| Formula | Symmetry | System | Method | Remark | Result |
|---|---|---|---|---|---|
| Rb2Ge3Te5 | C2/m | - | PET-MAD-S 1.6 (machine-learned potential) | - | modulus of rigidity (Hill average) 7.54 GPa; Young's modulus E in the Hill approximation 19.89 GPa; Poisson's ratio (Voigt–Reuss–Hill average) 0.319; longitudinal wave speed c_L in a polycrystal 2.460 km/s; v_t (polycrystal) 1.269 km/s; elastic-constant Debye temperature T_D 127.6 K |
| Nb₂CSb MAX phase | - | - | PET-OMat-S (machine-learned potential) | - | modulus of rigidity (Hill average) 83.11 GPa; Young's modulus E in the Hill approximation 214.2 GPa; single-crystal elastic constant C11 265.7 GPa; single-crystal elastic constant C12 115.9 GPa; single-crystal elastic constant C13 122.7 GPa; single-crystal elastic constant C33 264.4 GPa |
| AgCuAl4 | C2/m | - | PET-OMat-S (machine-learned potential) | - | modulus of rigidity (Hill average) 21.06 GPa; Young's modulus E in the Hill approximation 58.37 GPa; Poisson's ratio (Voigt–Reuss–Hill average) 0.386; longitudinal wave speed c_L in a polycrystal 4.827 km/s; v_t (polycrystal) 2.079 km/s; elastic-constant Debye temperature T_D 278.3 K |
| Hg₆Cu intermetallic | #166 | - | PBEsol | doubtful: it relaxed to a cell whose proportions differ from the given one's by over 8% | modulus of rigidity (Hill average) 6.65 GPa; Young's modulus E in the Hill approximation 19.53 GPa; Poisson's ratio (Voigt–Reuss–Hill average) 0.470 |
| Mg₂GeTe₄ | #121 | with the lattice vectors of Mg₂SiTe₄ | WC | doubtful: the differences between the cells may be largely numerical noise or rounding | modulus of rigidity (Hill average) 6.62 GPa; Young's modulus E in the Hill approximation 18.19 GPa; single-crystal elastic constant C11 43.53 GPa; single-crystal elastic constant C12 13.17 GPa; single-crystal elastic constant C13 24.18 GPa; single-crystal elastic constant C33 22.89 GPa |
| Hf₂Ir₂Co₂ZnIn | #115 | - | PET-OMat-S (machine-learned potential) | - | modulus of rigidity (Hill average) 61.68 GPa; Young's modulus E in the Hill approximation 165.6 GPa; single-crystal elastic constant C11 278.5 GPa; single-crystal elastic constant C12 89.88 GPa; single-crystal elastic constant C13 154.6 GPa; single-crystal elastic constant C33 222.8 GPa |
| Sc₂Ir₂Zn intermetallic | #71 | - | PET-OMat-S (machine-learned potential) | - | modulus of rigidity (Hill average) 41.08 GPa; Young's modulus E in the Hill approximation 112.1 GPa; Poisson's ratio (Voigt–Reuss–Hill average) 0.364; longitudinal wave speed c_L in a polycrystal 4.378 km/s; v_t (polycrystal) 2.022 km/s; elastic-constant Debye temperature T_D 259.5 K |
| AgTlSiSe₄ | #82 | - | PET-OMAD-S (machine-learned potential) | - | modulus of rigidity (Hill average) 18.10 GPa; Young's modulus E in the Hill approximation 45.55 GPa; single-crystal elastic constant C11 48.77 GPa; single-crystal elastic constant C12 28.38 GPa; single-crystal elastic constant C13 22.25 GPa; single-crystal elastic constant C33 41.62 GPa |
| titanium tantalum niobium nitride TiTaNbN₃ | #156 | - | PET-OMat-S (machine-learned potential) | - | modulus of rigidity (Hill average) 103.3 GPa; Young's modulus E in the Hill approximation 276.2 GPa; single-crystal elastic constant C11 413.1 GPa; single-crystal elastic constant C12 170.0 GPa; single-crystal elastic constant C13 248.8 GPa; single-crystal elastic constant C33 376.5 GPa |
| Pt₂Ag₃ intermetallic | #139 | - | MACE-MPA-0 (machine-learned potential) | - | modulus of rigidity (Hill average) 42.10 GPa; Young's modulus E in the Hill approximation 113.6 GPa; single-crystal elastic constant C11 224.2 GPa; single-crystal elastic constant C12 58.13 GPa; single-crystal elastic constant C13 103.4 GPa; single-crystal elastic constant C33 154.9 GPa |
| In2SnGeTe4 | P1 | - | MACE-MPA-0 (machine-learned potential) | - | modulus of rigidity (Hill average) 17.45 GPa; Young's modulus E in the Hill approximation 45.62 GPa; highest zone-center phonon frequency of the computed cell 122.7 cm⁻¹; configurational energy (P2/m ordering taken as zero) 0.073 meV atom⁻¹; Poisson's ratio (Voigt–Reuss–Hill average) 0.307; longitudinal wave speed c_L in a polycrystal 3.144 km/s |
| Li₂TlAsS₄ | #121 | - | PBEsol | - | modulus of rigidity (Hill average) 14.27 GPa; Young's modulus E in the Hill approximation 37.14 GPa; single-crystal elastic constant C11 61.17 GPa; single-crystal elastic constant C12 33.28 GPa; single-crystal elastic constant C13 19.30 GPa |
| In2GaAl2N5 | I-4m2 | - | PET-OMAD-S (machine-learned potential) | - | modulus of rigidity (Hill average) 76.14 GPa; Young's modulus E in the Hill approximation 197.9 GPa; single-crystal elastic constant C11 293.8 GPa; single-crystal elastic constant C12 66.21 GPa; single-crystal elastic constant C13 134.8 GPa; single-crystal elastic constant C33 219.8 GPa |
| PbCd3S4 | Cc | - | PET-OMAD-S+D3(BJ) (machine-learned potential) | - | modulus of rigidity (Hill average) 14.34 GPa; Young's modulus E in the Hill approximation 38.64 GPa; highest zone-center phonon frequency of the computed cell 312.9 cm⁻¹; configurational energy (Pm ordering taken as zero) -18.47 meV atom⁻¹; Poisson's ratio (Voigt–Reuss–Hill average) 0.347; longitudinal wave speed c_L in a polycrystal 3.275 km/s |
| Hf₃SiO | #63 | - | MACE-MPA-0 (machine-learned potential) | - | modulus of rigidity (Hill average) 85.35 GPa; Young's modulus E in the Hill approximation 220.8 GPa; Poisson's ratio (Voigt–Reuss–Hill average) 0.293; longitudinal wave speed c_L in a polycrystal 4.903 km/s; v_t (polycrystal) 2.652 km/s; elastic-constant Debye temperature T_D 350.7 K |
| SnSi4C5 | P3m1 | - | PET-MAD-S 1.6 (machine-learned potential) | - | modulus of rigidity (Hill average) 149.0 GPa; Young's modulus E in the Hill approximation 356.4 GPa; single-crystal elastic constant C11 417.1 GPa; single-crystal elastic constant C12 102.3 GPa; single-crystal elastic constant C13 58.84 GPa; single-crystal elastic constant C33 483.8 GPa |
| ScPO₄ | #63 | - | r2SCAN | - | modulus of rigidity (Hill average) 65.43 GPa; Young's modulus E in the Hill approximation 161.8 GPa; Poisson's ratio (Voigt–Reuss–Hill average) 0.237; longitudinal wave speed c_L in a polycrystal 7.605 km/s; v_t (polycrystal) 4.466 km/s |
| TaPt₇ intermetallic | #139 | - | PET-OMat-S (machine-learned potential) | - | modulus of rigidity (Hill average) 74.05 GPa; Young's modulus E in the Hill approximation 201.7 GPa; single-crystal elastic constant C11 307.2 GPa; single-crystal elastic constant C12 213.5 GPa; single-crystal elastic constant C13 208.0 GPa; single-crystal elastic constant C33 311.1 GPa |
| NiFe₈Pt intermetallic | #65 | - | PET-OMat-S (machine-learned potential) | - | modulus of rigidity (Hill average) 38.45 GPa; Young's modulus E in the Hill approximation 107.0 GPa; Poisson's ratio (Voigt–Reuss–Hill average) 0.391; longitudinal wave speed c_L in a polycrystal 4.718 km/s; v_t (polycrystal) 1.994 km/s; elastic-constant Debye temperature T_D 292.9 K |
| potassium zinc tin selenide K₂ZnSnSe₄ | #121 | with the lattice vectors of Tl₂ZnSnSe₄ | SevenNet-0 (machine-learned potential) | - | modulus of rigidity (Hill average) 7.35 GPa; Young's modulus E in the Hill approximation 19.41 GPa; single-crystal elastic constant C11 26.30 GPa; single-crystal elastic constant C12 13.13 GPa; single-crystal elastic constant C13 8.57 GPa; single-crystal elastic constant C33 54.11 GPa |
| gold iodide AuI | #63 | - | PET-OMAD-S+D3(BJ) (machine-learned potential) | - | modulus of rigidity (Hill average) 13.54 GPa; Young's modulus E in the Hill approximation 34.53 GPa; Poisson's ratio (Voigt–Reuss–Hill average) 0.275 |
| Pd₃Hg₄ intermetallic | #71 | - | MACE-MPA-0 (machine-learned potential) | - | modulus of rigidity (Hill average) 17.09 GPa; Young's modulus E in the Hill approximation 48.01 GPa; Poisson's ratio (Voigt–Reuss–Hill average) 0.404; longitudinal wave speed c_L in a polycrystal 2.747 km/s; v_t (polycrystal) 1.101 km/s; elastic-constant Debye temperature T_D 139.4 K |
| strontium nitride Sr₃N₂ | #167 | - | r2SCAN | - | modulus of rigidity (Hill average) 27.23 GPa; Young's modulus E in the Hill approximation 70.69 GPa; single-crystal elastic constant C11 103.5 GPa; single-crystal elastic constant C12 50.35 GPa; single-crystal elastic constant C13 33.15 GPa |
| calcium chromium fluoride CaCrF₅ | #71 | - | SevenNet-0 (machine-learned potential) | - | modulus of rigidity (Hill average) 32.46 GPa; Young's modulus E in the Hill approximation 85.29 GPa; Poisson's ratio (Voigt–Reuss–Hill average) 0.314; longitudinal wave speed c_L in a polycrystal 6.415 km/s; v_t (polycrystal) 3.341 km/s; elastic-constant Debye temperature T_D 448.7 K |